formula	symmetry	method	result
ordered Na3Sb0.5P0.5	P-6m2	r2SCAN+rVV10	conduction-band density-of-states effective mass 0.13 m_0; CB effective density of states at 300 K 1.2e+18 cm⁻³; spacing of the two lowest CBs 1.92 eV; hole eff. mass 1.3 m_0; hole density-of-states effective mass 3.4 m_0; effective density of states for holes at T = 300 K 1.6e+20 cm⁻³
K2TiMo3O12	R-3m	DFT (r2SCAN)	conduction-band density-of-states effective mass 5.3 m_0; CB effective density of states at 300 K 3e+20 cm⁻³; spacing of the two lowest CBs 0.00 eV; hole eff. mass 2.0 m_0; hole density-of-states effective mass 7.0 m_0; effective density of states for holes at T = 300 K 4.7e+20 cm⁻³
cesium silver scandium fluoride Cs2AgSc3F12	R-3m	DFT (r2SCAN)	conduction-band density-of-states effective mass 0.72 m_0; CB effective density of states at 300 K 1.5e+19 cm⁻³; spacing of the two lowest CBs 0.20 eV; hole eff. mass 21 m_0; hole density-of-states effective mass 24 m_0; effective density of states for holes at T = 300 K 2.9e+21 cm⁻³
yttrium silver indium oxide YAg2InO4	P-3m1	DFT (r2SCAN)	conduction-band density-of-states effective mass 0.41 m_0; CB effective density of states at 300 K 6.5e+18 cm⁻³; spacing of the two lowest CBs 2.18 eV; hole eff. mass 1.7 m_0; hole density-of-states effective mass 9.0 m_0; effective density of states for holes at T = 300 K 6.8e+20 cm⁻³
Cu2BaGeS4	I222	DFT (r2SCAN)	conduction-band density-of-states effective mass 0.46 m_0; CB effective density of states at 300 K 7.9e+18 cm⁻³; spacing of the two lowest CBs 1.66 eV; hole eff. mass 0.70 m_0; hole density-of-states effective mass 0.70 m_0; effective density of states for holes at T = 300 K 1.5e+19 cm⁻³
silver zinc oxide Ag2ZnO2	P43212	DFT (r2SCAN)	conduction-band density-of-states effective mass 0.44 m_0; CB effective density of states at 300 K 7.4e+18 cm⁻³; spacing of the two lowest CBs 1.74 eV; hole eff. mass 1.3 m_0; hole density-of-states effective mass 1.6 m_0; effective density of states for holes at T = 300 K 4.9e+19 cm⁻³
Cs2CuCmCl6	Fm-3m	r2SCAN+rVV10	conduction-band density-of-states effective mass 24 m_0; CB effective density of states at 300 K 2.9e+21 cm⁻³; energy of the next same-spin conduction band above the lowest conduction band 0.15 eV; hole eff. mass 2.9 m_0; hole density-of-states effective mass 14 m_0; effective density of states for holes at T = 300 K 1.3e+21 cm⁻³
ordered LiBr0.75Cl0.25	Pmn21	DFT (r2SCAN)	conduction-band density-of-states effective mass 0.44 m_0; CB effective density of states at 300 K 7.3e+18 cm⁻³; spacing of the two lowest CBs 1.55 eV; hole eff. mass 3.4 m_0; hole density-of-states effective mass 4.5 m_0; effective density of states for holes at T = 300 K 2.4e+20 cm⁻³
RbHgBrF2	P21/m	r2SCAN+rVV10	conduction-band density-of-states effective mass 0.60 m_0; CB effective density of states at 300 K 1.2e+19 cm⁻³; spacing of the two lowest CBs 1.62 eV; hole eff. mass 6.9 m_0; hole density-of-states effective mass 9.5 m_0; effective density of states for holes at T = 300 K 7.3e+20 cm⁻³
BaLaNiRuO6	I-4	r2SCAN+U	conduction-band density-of-states effective mass 10 m_0; CB effective density of states at 300 K 8e+20 cm⁻³; energy of the next same-spin conduction band above the lowest conduction band 0.04 eV; hole eff. mass 4.0 m_0; hole density-of-states effective mass 5.3 m_0; effective density of states for holes at T = 300 K 3e+20 cm⁻³
K3Mn(AsO4)2	C2/m	r2SCAN+U	conduction-band density-of-states effective mass 8.4 m_0; CB effective density of states at 300 K 6.1e+20 cm⁻³; energy of the next same-spin conduction band above the lowest conduction band 2.40 eV; hole eff. mass 12 m_0; hole density-of-states effective mass 12 m_0; effective density of states for holes at T = 300 K 1.1e+21 cm⁻³
calcium bismuth oxide CaBi2O4	Cm	DFT (r2SCAN)	conduction-band density-of-states effective mass 3.6 m_0; CB effective density of states at 300 K 1.7e+20 cm⁻³; spacing of the two lowest CBs 0.14 eV; hole eff. mass 3.0 m_0; hole density-of-states effective mass 6.1 m_0; effective density of states for holes at T = 300 K 3.8e+20 cm⁻³
lithium uranium sulfide Li3US4	I4/mmm	DFT (r2SCAN)	conduction-band density-of-states effective mass 7.3 m_0; CB effective density of states at 300 K 4.9e+20 cm⁻³; energy of the next same-spin conduction band above the lowest conduction band 0.00 eV; hole density-of-states effective mass 36 m_0; effective density of states for holes at T = 300 K 5.3e+21 cm⁻³; ΔE to next VB (same spin) 0.09 eV
Rb2KInCl4	P2/m	r2SCAN+rVV10	conduction-band density-of-states effective mass 0.73 m_0; CB effective density of states at 300 K 1.6e+19 cm⁻³; spacing of the two lowest CBs 0.78 eV; hole eff. mass 4.4 m_0; hole density-of-states effective mass 4.4 m_0; effective density of states for holes at T = 300 K 2.3e+20 cm⁻³
Li2FeCrO4	P-1	r2SCAN+U	conduction-band density-of-states effective mass 5.8 m_0; CB effective density of states at 300 K 3.5e+20 cm⁻³; energy of the next same-spin conduction band above the lowest conduction band 0.05 eV; E_CBM(opposite spin) − E_CBM 1.87 eV; hole eff. mass 3.7 m_0; hole density-of-states effective mass 2.3 m_0
silver platinum sulfide AgPt2S4	P2/m	DFT (r2SCAN)	conduction-band density-of-states effective mass 0.54 m_0; CB effective density of states at 300 K 9.9e+18 cm⁻³; spacing of the two lowest CBs 0.21 eV; hole eff. mass 0.78 m_0; hole density-of-states effective mass 0.98 m_0; effective density of states for holes at T = 300 K 2.4e+19 cm⁻³
BiTlSeS	R3m	r2SCAN+rVV10	conduction-band density-of-states effective mass 0.17 m_0; CB effective density of states at 300 K 1.7e+18 cm⁻³; spacing of the two lowest CBs 1.35 eV; hole eff. mass 0.21 m_0; hole density-of-states effective mass 0.20 m_0; effective density of states for holes at T = 300 K 2.2e+18 cm⁻³
barium gallium tungsten oxide BaGaWO5	C2/c	r2SCAN+U	conduction-band density-of-states effective mass 3.6 m_0; CB effective density of states at 300 K 1.7e+20 cm⁻³; energy of the next same-spin conduction band above the lowest conduction band 0.03 eV; hole eff. mass 3.1 m_0; hole density-of-states effective mass 7.3 m_0; effective density of states for holes at T = 300 K 5e+20 cm⁻³
VBr2	P-3m1	r2SCAN+U+rVV10	conduction-band density-of-states effective mass 8.7 m_0; CB effective density of states at 300 K 6.5e+20 cm⁻³; energy of the next same-spin conduction band above the lowest conduction band 0.00 eV; hole eff. mass 9.3 m_0; hole density-of-states effective mass 13 m_0; effective density of states for holes at T = 300 K 1.2e+21 cm⁻³
thallium vanadium fluoride Tl2VF6	C2/m	r2SCAN+U	conduction-band density-of-states effective mass 7.0 m_0; CB effective density of states at 300 K 4.6e+20 cm⁻³; energy of the next same-spin conduction band above the lowest conduction band 0.00 eV; E_CBM(opposite spin) − E_CBM 0.78 eV; hole eff. mass 7.8 m_0; hole density-of-states effective mass 6.8 m_0
iron silicide FeSi64	P-43m	DFT (r2SCAN)	conduction-band density-of-states effective mass 0.69 m_0; CB effective density of states at 300 K 1.4e+19 cm⁻³; energy of the next same-spin conduction band above the lowest conduction band 0.05 eV; hole eff. mass 2.9 m_0; hole density-of-states effective mass 3.8 m_0; effective density of states for holes at T = 300 K 1.8e+20 cm⁻³
strontium magnesium fluoride SrMgF4	P21/c	DFT (r2SCAN)	conduction-band density-of-states effective mass 0.52 m_0; CB effective density of states at 300 K 9.5e+18 cm⁻³; spacing of the two lowest CBs 1.87 eV; hole eff. mass 4.5 m_0; hole density-of-states effective mass 14 m_0; effective density of states for holes at T = 300 K 1.3e+21 cm⁻³
silver cadmium fluoride Ag2CdF4	Cmmm	DFT (r2SCAN)	conduction-band density-of-states effective mass 0.50 m_0; CB effective density of states at 300 K 8.8e+18 cm⁻³; spacing of the two lowest CBs 4.62 eV; hole eff. mass 1.7 m_0; hole density-of-states effective mass 6.0 m_0; effective density of states for holes at T = 300 K 3.7e+20 cm⁻³
barium palladium thorium oxide Ba3Pd2ThO9	P-3m1	DFT (r2SCAN)	conduction-band density-of-states effective mass 3.2 m_0; CB effective density of states at 300 K 1.4e+20 cm⁻³; spacing of the two lowest CBs 0.00 eV; hole eff. mass 4.1 m_0; hole density-of-states effective mass 5.7 m_0; effective density of states for holes at T = 300 K 3.5e+20 cm⁻³
CsMnSb	P4/nmm	r2SCAN+rVV10	conduction-band density-of-states effective mass 0.53 m_0; CB effective density of states at 300 K 9.6e+18 cm⁻³; energy of the next same-spin conduction band above the lowest conduction band 0.01 eV; hole eff. mass 0.83 m_0; hole density-of-states effective mass 2.5 m_0; effective density of states for holes at T = 300 K 9.6e+19 cm⁻³
C13H19Cl2NO	P-1	r2SCAN+rVV10	conduction-band density-of-states effective mass 8.0 m_0; CB effective density of states at 300 K 5.7e+20 cm⁻³; spacing of the two lowest CBs 0.04 eV; hole eff. mass 12 m_0; hole density-of-states effective mass 12 m_0; effective density of states for holes at T = 300 K 1e+21 cm⁻³
C11H16N2O6Zn	P1	r2SCAN+rVV10	conduction-band density-of-states effective mass 9.4 m_0; CB effective density of states at 300 K 7.3e+20 cm⁻³; spacing of the two lowest CBs 0.37 eV; hole eff. mass 5.7 m_0; hole density-of-states effective mass 8.4 m_0; effective density of states for holes at T = 300 K 6.1e+20 cm⁻³
YTlSi2O6	C2/c	DFT (r2SCAN)	conduction-band density-of-states effective mass 2.0 m_0; CB effective density of states at 300 K 7e+19 cm⁻³; spacing of the two lowest CBs 0.03 eV; hole eff. mass 1.8 m_0; hole density-of-states effective mass 3.9 m_0; effective density of states for holes at T = 300 K 2e+20 cm⁻³
CuCs4P2Cl12	C2/m	r2SCAN+rVV10	conduction-band density-of-states effective mass 4.6 m_0; CB effective density of states at 300 K 2.5e+20 cm⁻³; energy of the next same-spin conduction band above the lowest conduction band 1.70 eV; hole eff. mass 3.4 m_0; hole density-of-states effective mass 4.7 m_0; effective density of states for holes at T = 300 K 2.6e+20 cm⁻³
HfCaGeO5	C2/c	DFT (r2SCAN)	conduction-band density-of-states effective mass 0.46 m_0; CB effective density of states at 300 K 7.7e+18 cm⁻³; spacing of the two lowest CBs 0.85 eV; hole eff. mass 1.3 m_0; hole density-of-states effective mass 3.7 m_0; effective density of states for holes at T = 300 K 1.8e+20 cm⁻³
K2CsBP2	C2/c	r2SCAN+rVV10	conduction-band density-of-states effective mass 0.56 m_0; CB effective density of states at 300 K 1.1e+19 cm⁻³; spacing of the two lowest CBs 0.75 eV; hole eff. mass 1.4 m_0; hole density-of-states effective mass 1.8 m_0; effective density of states for holes at T = 300 K 5.9e+19 cm⁻³
HgCd2O2Cl2	C2/m	DFT (r2SCAN)	conduction-band density-of-states effective mass 0.35 m_0; CB effective density of states at 300 K 5.2e+18 cm⁻³; spacing of the two lowest CBs 3.04 eV; hole eff. mass 2.0 m_0; hole density-of-states effective mass 3.8 m_0; effective density of states for holes at T = 300 K 1.9e+20 cm⁻³